Computed values

At the HISS level, TaMoSSe<sub>3</sub> (space group P-3m1) (at 8 GPa) shows a computed band gap of 0.00 eV.
At the WC level, LaCoAl<sub>4</sub> (space group Cmcm) (remark: doubtful: it includes the strain energy of another functional's geometry) shows a formation energy per atom of -0.48 eV per atom.
At the PBEsol level, WMnGaC (space group P-6m2) shows a magnetic moment per atom of 0.35 μB per atom.
At the LDA+U level, ScFeC<sub>2</sub> (space group Amm2) shows an electronic density of states near the Fermi level (within about 0.2 eV) of 0.664 states/eV per atom, an average band velocity magnitude at E<sub>F</sub> of 2.324 10⁵ m/s, a spin polarisation near the Fermi level of -16.54 % and a highest spin moment of any atom of 0.602 μB.
At the r²SCAN+rVV10 level, Ti<sub>2</sub>TaMoS<sub>8</sub> (space group Pmm2) shows a mass per unit volume of 4.543 g/cm³, a mean distance to the closest neighbouring atom of 2.430 Å, a unit-cell edge length a of 3.297 Å, a lattice parameter b of 12.20 Å, a c-axis length of 5.716 Å and a mean distance between the tantalum site and the 6 closest atoms of 2.457 Å.
According to SevenNet-l3i5 (machine-learned potential), Ni<sub>3</sub>P<sub>2</sub> (space group P-4m2) (+1% uniaxial deformation along [100]) has a mean atomic volume of 12.3 Å³ per atom.
At the vdW-DF2 level, Hf3SSe5 (space group P31m) shows a computed band gap of 0.86 eV.
According to TM, MgPtNiIn (space group F-43m) (at 2 GPa) has a mean atomic volume of 15.2 Å³ per atom.
According to r²SCAN, Sc<sub>2</sub>C<sub>3</sub>N<sub>6</sub> (space group R-3c) (at 5 GPa) has a mean atomic volume of 12.6 Å³ per atom.
According to r²SCAN, In<sub>3</sub>GaAl<sub>3</sub>P<sub>7</sub> (space group R3m) (remark: doubtful) has an effective mass of electrons of 0.17 mₑ.
According to MS0, CoPtAg2Al4 (space group P4mm) (remark: doubtful: it includes the strain energy of another functional's geometry) has a formation energy per atom of -0.52 eV per atom.
At the r²SCAN level, Ni<sub>6</sub>SiGe (space group P4/mmm) shows a unit-cell edge length a of 3.500 Å, a c-axis length of 7.003 Å, a mass per unit volume of 8.769 g/cm³, a mean distance to the closest neighbouring atom of 2.450 Å, a distance from silicon to the closest atom in its first coordination shell of 2.442 Å and a distance from silicon to the furthest atom in its first coordination sphere of 2.475 Å.
According to PET-OMAD-S (machine-learned potential), Ta3NbMo2 (space group I4/mmm) (I4/mmm order with 56% unlike pairs) has a ΔE vs. P4/mmm order of 17.05 meV atom⁻¹.
According to r²SCAN+D3(BJ)-ATM, C8H10FNO (space group P-1) has a mean atomic volume of 8.5 Å³ per atom.
At the HSE12 level, PbHgS<sub>2</sub> (space group P3m1) shows a computed smallest valence-to-conduction band gap at the same k-point of 1.658 eV.
At the r²SCAN level, WNi5PtCu5 (space group Cm) (at 10 GPa) shows a mean atomic volume of 11.2 Å³ per atom.
At the N12 level, VCuSn<sub>2</sub> (space group P4/mmm) (remark: not the ground state; doubtful) shows a Debye temperature from elastic constants of 208.2 K.
According to r²SCAN, Be2Zn5S4Se3 (space group R3m) has a harmonic mean of the directional hole effective masses of 0.519 mₑ.
According to SevenNet-0 (machine-learned potential), La<sub>3</sub>CuPbS<sub>7</sub> (space group P6<sub>3</sub>) has a wavenumber of the lowest-lying optical phonon at the Brillouin zone centre (negative if imaginary) of 37.13 cm^-1.
At the RPA@PBEsol level, Ti6Al2C (space group Fm-3m) (remark: doubtful: it includes the strain energy of another functional's geometry) shows a formation energy per atom of -0.43 eV per atom.
At the r²SCAN level, ZrIr<sub>2</sub>Si (space group Cmcm) (-0.75% (010) biaxial strain) shows a mean atomic volume of 15.4 Å³ per atom.
According to SevenNet-l3i5 (machine-learned potential), KInO<sub>2</sub> (space group R-3m) (lattice fixed to that of AgInO<sub>2</sub>) has an elastic stiffness constant C<sub>11</sub> of 184.9 GPa, an elastic stiffness constant C<sub>12</sub> of 80.02 GPa, an elastic stiffness constant C<sub>13</sub> of 90.82 GPa, an elastic stiffness constant C<sub>33</sub> of 331.1 GPa and an elastic stiffness constant C<sub>44</sub> of -72.64 GPa.
At the HSE06 level, orthorhombic tungsten diphosphide shows an electronic density of states near the Fermi level (within about 0.2 eV) of 0.120 states/eV per atom.
At the LDA level, NbO (space group Pm-3m) shows an electronic density of states near the Fermi level (within about 0.2 eV) of 0.371 states/eV per atom.